Calculated properties

compound  space group  system  theory  work function φ [eV]
Ca4YO5  I4/m  (110) face  DFT-r2SCAN  3.01
ordered Hf0.5Ti0.5N  P6_3/mmc  (10-10) face  DFT-r2SCAN  2.71